CuPtO2 in Pmna / r2SCAN meta-GGA / atomization energy per atom with SOC: 4.35 eV/atom